Calculations on a Ru substitutional on Ti (RuTi) in rutile (TiO₂) (charge +1, spin 3/2, about D2h symmetry, nucleus: Ru with 6 O at 1.92 to 1.96 Å, part of the defect and with the most spin) with r²SCAN on HSE06 geometries (remark: transition-metal guests' couplings missed their lab check; the orbital term is left out, and may be large) yield a ¹⁰¹Ru Fermi-contact hyperfine parameter of 64.5 MHz and a b(¹⁰¹Ru) [A∥ = a + 2b] of 1.00 MHz.
With RPBE, we obtain for C transport along the (101̄3)/[12̄10] symmetric tilt grain boundary in hexagonal close-packed Ru (remark: the same calculation in r2SCAN missed its lab check) an activation enthalpy of diffusion in the [12̄10] direction, including any defect formation enthalpy of 1.51 eV, an activation enthalpy of diffusion in the [303̄2̄] direction, including any defect formation enthalpy of 2.37 eV, an activation energy in the easiest direction minus the bulk value of 0.12 eV and an activation energy of the triple product sδD_gb minus that of bulk diffusion (easiest direction) of -1.08 eV.
With optB88-vdW, we obtain for BN (space group P63/mmc) (layered hexagonal structure, in tension along [2-1-10], other stresses relaxed) (remark: not checked against measurements; in r2SCAN+rVV10 an instability sets in before the peak) a critical engineering strain ε_c at peak tensile stress of 35 %.
With r²SCAN+rVV10, we obtain for the band of the Si-O stretch of OH bonded to Si (mixed with the bend of OH bonded to Si; motion of the slab's own bonds; the higher in wavenumber of 2 such; 4 modes per cell) at the reacting site after the step O-H* + Si(nPr)(OMe)3 → O-Si(nPr)(OMe)2* + MeOH on hydroxylated (101) face of α-cristobalite SiO₂ with 4.9 OH nm⁻² present as single silanols (slab model with a cell area of 1.6 nm²) (remark: such values missed their lab check in r2SCAN+rVV10; the product may have lower forms) an intensity-weighted mean harmonic frequency of 967 cm-1.
With RPBE//rev-vdW-DF2, we obtain for the reaction Ru(Me-amd)* → Ru(CH3NC(CH3)NCH2)* + H* on Al/Ru-terminated RuAl(110) (Me-amd: N,N'-dimethylacetamidinate) an activation energy from the adsorbed reactant of 1.33 eV.
Calculations on a W substitutional on Ga (WGa) in β-Ga₂O₃ (charge 0, spin 3/2, on the Ga site with 6 O at a mean 2.00 Å, about Cs symmetry, nucleus: W with 6 O at 2.07 to 2.14 Å, part of the defect and with the most spin) with PBEsol on HSE06 geometries (remark: transition-metal guests' couplings missed their lab check; much of the isotropic part may be the PAW potential's error; the PAW potential made test molecules' isotropic parts too large; the orbital term is left out, and may be large; the isotropic part lacks core polarization) yield an isotropic hyperfine parameter a for ¹⁸³W of -67.4 MHz.
With PBEsol ΔSCF on r²SCAN+rVV10 geometries, we obtain for a C atom (bonded to O and Co; one of 7 alike) of intact adsorbed Co2(CO)8 on (111)-oriented CoSi₂ with a bare surface ending in the atomic planes Si, Co, Si (areal coverage of 0.91 per square nanometer) (remark: its lab check passed, but had no case like this; at best metastable, as a reacted form is lower) a C 1s BE (vs. E_F, one-point calibration to experiment) of 286.70 eV.
Calculations on an O vacancy with one H 3.1 Å away (charge 0; as a hydroxyl; the missing O was bonded to 1 In and 2 Ga; the metals nearest to the vacant site are Ga at 1.5 Å, Ga at 1.5 Å, Ga at 3.0 Å, In at 3.0 Å and In at 3.4 Å) in a-In-Ga-O (cation ratio In:Ga = 1:5) with LAK on r²SCAN geometries (remark: not checked against measurements; a learned potential made the glass; this form is never the stable one in HSE06) yield a second-moment width √M_2 of the full In, Ga and H ESR hyperfine envelope of 159.8 mT, a square root of the second central moment of the full EPR spectrum due to In, Ga and H hyperfine interactions without the nucleus contributing most of 23.9 mT and a participation ratio (PR) of the spin density as a fraction of a roughly 180-atom cell of 0.021.
With r2SCAN, we obtain for an O atom (bonded to 2 In and 2 Zn; 3.86 Å from the defect) at interstitial H (charge -1; as a hydroxyl; nearest metals Zn at 2.3 Å, Zn at 2.4 Å, Zn at 2.4 Å, In at 2.7 Å and Zn at 2.8 Å) in amorphous In-Zn oxide (In:Zn = 1:3) (remark: not checked against measurements; a learned potential made the glass; it may ionize in a larger cell; metals trap two of the electrons, and in HSE06 such forms are almost never as stable as charge +1; includes a lasting rearrangement of the glass; without the cell's charged background, about 0.2 eV higher per unit of positive charge; with the core hole its sign may differ) an initial-state contribution to the O 1s binding energy shift from the average over O atoms in the defect-free film of -0.05 eV and a defect-induced initial-state shift in the O 1s binding energy of the same atom of -0.20 eV.
Calculations on the aqueous wet-etch step in which two HF together break the W-O bond of the WO₃ model WO₂(OH)-OWO₂OH (explicit solvation by 3 extra waters, 1 molar etchant in preassociated form, bond from metal to entering group formed first) with r²SCAN-D4/SMD//B3LYP-D4 (remark: this method missed its lab check; the metal has fewer neighbors than in many solids, so may react far more easily than its film; the metal may hold too few waters; ωB97M-V's barriers on metals are below measured ones; forms with a further bridge, which can be much lower, were left out) yield a log₁₀(k_TST/s⁻¹) per bond (25 °C, [preassociated etchant] = 1 M) of 4.0.
Calculations on an ordered alloy with Sn on 1 of 16 W sites in W (space group Im-3m) (neutral W15Sn cell of symmetry Pm-3m, in tension along [100], other stresses relaxed) with r2SCAN yield a transverse strain ε_⊥ orthogonal to [010] and the load under an applied tensile strain of 1% of -0.3 %, a transverse strain ε_⊥ orthogonal to [010] and the load under an applied tensile strain of 2.5% of -0.7 %, a transverse strain ε_⊥ orthogonal to [010] and the load under an applied tensile strain of 5% of -1.5 %, a transverse strain ε_⊥ orthogonal to [010] and the load under an applied tensile strain of 7.5% of -2.2 %, a transverse strain ε_⊥ orthogonal to [010] and the load under an applied tensile strain of 10% of -3.0 % and a transverse strain ε_⊥ orthogonal to [010] and the load under an applied tensile strain of 12.5% of -3.9 %.
Calculations on a Be–Mg defect pair (BeAl–MgAl) in 2H-AlN (energetically preferred configuration in each charge state) with DD-r²SCAN (remark: not checked against measurements) yield a minimum principal component of the elastic dipole tensor for q = 0 (positive = expansive) of 2.7 eV, a middle principal value of the elastic dipole tensor P_ij at q = 0 (positive = expands the crystal) of 5.7 eV and a largest principal value of the elastic dipole tensor in charge state 0 (positive for lattice expansion) of 7.8 eV.
Calculations on an In atom (neighbours O at 2.10, 2.13, 2.17 and 2.20 Å; H at 1.87 Å; nearest metal Ga at 3.24 Å; 1.86 Å from the defect) at an O vacancy holding one H (charge +1; as H on metal; the missing O was bonded to 3 In and 1 Zn; nearest metals In at 2.2 Å, In at 2.5 Å, Zn at 2.5 Å, In at 2.5 Å and In at 3.0 Å) in a-InGaZnO (In:Ga:Zn = 1:3:6) with LAK ΔSCF on r²SCAN geometries (remark: not checked against measurements; a learned potential made the glass; without the cell's charged background, about 0.2 eV higher per unit of positive charge) yield an indium 3d core-level binding energy minus its mean value in the film without defects of 0.34 eV.
With ωB97X-D3(BJ), we obtain for the gas-phase ligand exchange SiH2I2 + Al(N(CH3)2)3 → SiHI2N(CH3)2 + AlH(N(CH3)2)2 a length of the new silicon–nitrogen bond in the first reaction product of 1.70 Å, a Mayer bond index for the Si-N bond formed in the first product of 1.25, a Hirshfeld partial charge on the Si atom of the first product of 0.29 e, a newly formed Al–H bond distance in product 2 of 1.58 Å, a Mayer bond order of the new Al-H bond in the second product of 0.98 and a Hirshfeld charge on Al in the second product of 0.53 e.
With r²SCAN on HSE06 geometries, we obtain for a Pt substitutional on Al (PtAl) in sapphire (Al₂O₃) (charge -1, spin 1, about C3 symmetry, nucleus: O with 4 Al at 1.81 to 2.01 Å, 4.23 Å from the atom with the most spin, mean of 3 alike) (remark: in a test radical the isotropic part was over 25% off the all-electron value) a Fermi contact hyperfine coupling a_iso of ¹⁷O of -2.81 MHz and an electron–nuclear dipolar coupling constant T for ¹⁷O (A∥ = A_iso + 2T) of -0.50 MHz.
With PBEsol on rescaled r²SCAN geometries, we obtain for I diffusing interstitially in IrSi (space group Pnma) (resting state: I_Si + kicked-out Si) (remark: not checked against measurements; the lowest interstitial has a host atom off its site, which may take a high barrier to reach; the small cell strains the interstitial, raising its energy; the small cell strains the saddle, raising its energy; a lower path may have been missed; reaching this path from the most stable site may cost more) an activation barrier for 3D migration neglecting zero-point vibrational energy of 2.74 eV and a ZPE-corrected 3D migration barrier (ZPE from r2SCAN) of 2.73 eV.
With r²SCAN+rVV10, we obtain for the reaction H(surface) + HCl(g) → Cl(surface) + H2(g) on 4H-SiC(0001) with a full H monolayer on the surface Si atoms, after 3.1 nm⁻² of the H have been replaced by Cl (in-plane supercell area: 0.98 nm2) (remark: this method missed its lab check on metals; on the hexagonally stacked one of this polytype's two terraces) a mean energy change of the reaction on going from zero to this coverage of -0.98 eV and a mean ΔE_rxn from 1.0 nm⁻² up to this coverage of -0.98 eV.
Calculations on a single C atom on a freestanding 1H-MoS₂ monolayer with one S vacancy in the top surface with rev-vdW-DF2 on r²SCAN+rVV10 geometries (remark: barely checked against measurements; a lower site may be missing) yield an adsorption energy at the most favorable site (isolated-atom reference, positive if exothermic) of 6.95 eV.
With HSE06 ΔSCF, we obtain for a C atom (bonded to 1 H at 1.10 Å and 3 Si at 1.86 to 1.87 Å; bonded to the added H; 1.0 Å into the 4H-SiC from the interface at the Si face (0001) of 4H-SiC) at a Si vacancy with added 2 H (charge 0; 3.0 Å into the 4H-SiC from the interface at the Si face (0001) of 4H-SiC) in a stack of SiO₂ on 4H-SiC(0001) and (000-1) (remark: atoms' shifts narrowly missed their lab check; one small model of the interface) a ΔBE (C 1s, same atom, with defect minus without) of 0.07 eV.
Calculations on the gas-phase reaction MoO2(acac)2 + SiH3NHSiH3 → MoO(N(SiH3)2)(acac)2(OH) (second reactant: a molecular model of an imide bridge; surface modeled: silicon nitride; acac: acetylacetonate) with ωB97X-D3(BJ) yield a ΔS of reaction at 1 bar and 298 K of -197.1 J/(mol K) and a vibrational zero-point term in Δ_rH of 3.4 kJ/mol.
With r2SCAN, we obtain for O substituting for N at the Σ3 (111)[1-10] symmetric tilt grain boundary in rock-salt TiN (solute on the N site 1.3 Å away from the interface plane, boundary area of 0.70 nm² per solute atom) (remark: not checked against measurements) a solute binding energy relative to a substitutional site in bulk TiN, negative if bound of -0.09 eV.
With r2SCAN, we obtain for a substitutional Pt atom (PtC) in cubic diamond (C) (N↑ − N↓ equivalent to 2 μB at q = 0 and 3 μB at q = -1, higher-lying local minimum at q = 0) (remark: such values missed their lab check) a photoluminescence linewidth at 0 K for recombination of a conduction-band electron with the defect in charge state 0 of 0.18 eV.
With HSE06, we obtain for a Co substitutional on La (CoLa) in A-type La₂O₃ (M_tot = 4 μ_B at q = 0, M_tot = 3 μ_B at q = -1) (remark: the host also self-traps holes; such energies were too low in their lab check) a vertical emission energy for radiative hole capture at charge state -1 of 0.81 eV and a vertical photoionization energy for hole emission from charge state 0 of 3.37 eV.
With a mean-field microkinetic model on r²SCAN+rVV10//rev-vdW-DF2 (worse than guessing on published processes), we obtain for thermal ALD of NiSi on Ni/Si-terminated NiSi(111) from NiCp(NO), then SiH2I2 (doses: 10 Pa for 2 s then 100 Pa for 10 s, with 5 s purges) (remark: this model missed its lab check; the model has no sink for the precursor's carbon, so any that stays limits growth; some by-products' volatility is assumed; saturation is unsure, as dense layers rebuild the surface; no growth of NiSi, with solid C favoured; that may be false, as this functional puts deposition too far uphill) a net GPC (Ni, 300 °C) of 0.00 atoms/nm² and a net GPC (Si, 300 °C) of 0.0061 atoms/nm².
With RPBE//rev-vdW-DF2, we obtain for the reaction Mo(N(CH3)2)4* → Mo(N(CH3)2)3* + N(CH3)2* on Mo(321) precovered with 10.8 O per nm² (1.67 nm² cell) (remark: the barrier may be far too high, as the path may not begin at the reactant's lowest pose; the layer rearranges into a higher form than its reference, and a lower one may exist) a transition-state energy relative to the gas-phase reactant of 0.84 eV.
With optB88-vdW//rev-vdW-DF2, we obtain for Ti(CH3)2Cp2 adsorbed on Si-terminated C54-TiSi2(111) precovered with 7.7 CH3 per nm² (periodic surface cell of 1.82 square nanometres) (remark: the same calculation in rev-vdW-DF2 missed its lab check on clean surfaces; the surface itself rearranges) an adsorption energy (negative values indicate binding) of -0.80 eV and an E_ads − E_ads(clean surface), positive if weaker of 0.00 eV.
With r²SCAN+rVV10, we obtain for polar orthorhombic (Pca21) HfO2 with Ti on 12.5% of the cation sites ((001) film at -2% biaxial strain, one quasi-random Hf28Ti4O64 cell, uniform polarization reversal through the tetragonal structure) (remark: not checked against measurements; the tetragonal structure is distorted) a switching barrier E_b of 97.2 meV per formula unit, a relative energy of the reversed state (initial state = 0, dopants not redistributed) of 1.9 meV per formula unit and a P_s = ΔP/2 along the c axis of 62.9 μC/cm².
With r2SCAN, we obtain for Ge DB with Ge_2O backbonding near the HfO₂/Ge(001) interface (0.4 Å into the Ge from interface 2, the lower (001) face of Ge against HfO2, total charge 0, reaction: Ge• + H2O → Ge-OH + H) (remark: one path at one site in one model; the released atom ends up bonded, not free; may include a change elsewhere in the stack; not checked against measurements) an energy of the reaction-path end point relative to the neutral dangling bond and H₂O at infinite separation of 0.49 eV.
Calculations on O diffusing inward at the Al-terminated γ-TiAl(110) surface (indices of the four-atom cell, the most weakly bound atom of an adsorbed layer of 10.2 O atoms/nm² (7 per cell), with the others left on the surface, from its most stable site up to 2.15 Å deep to that 2.15 to 5 Å deep) with r²SCAN+rVV10 on rescaled rev-vdW-DF2 geometries (remark: not checked against measurements; the slab may have a lower magnetic state; metastable, as a structure with another adatom moved lies lower) yield an overall barrier height excluding zero-point energy of 1.42 eV.
With HISS, we obtain for a regular Si-Si bond with added H near the interface of SiO₂ on relaxed Si₀.₂₅Ge₀.₇₅(001) (0.7 Å deep in Si₀.₂₅Ge₀.₇₅, measured from interface 2) (remark: one site in one model; a metastable level in HSE06; the same calculation in HSE06 missed its lab check) a (+1/0) charge transition level above the VBM of Si₀.₂₅Ge₀.₇₅ of 0.59 eV.
Calculations on the process e⁻ + Mn(OH)(acac)(g) → Mn(OH)(g) + acac⁺(g, rearranged) + 2 e⁻ (acac: acetylacetonato) with PBE0-D3(BJ)//ωB97X-D3(BJ) (remark: not checked against measurements) yield a thermodynamic threshold energy at 0 K of 12.71 eV.
Calculations on GaInSSe₂ monolayer (α-In₂Se₃ type, Se-Ga-S-In-Se bottom to top) (initialized polar with the tetrahedrally coordinated metal underneath the octahedrally coordinated one, then relaxed) with PBEsol (remark: not checked against measurements) yield an absolute VBM position (referenced to the vacuum above) of -6.124 eV and an energy of the conduction band bottom with the top-side vacuum level set to zero of -5.641 eV.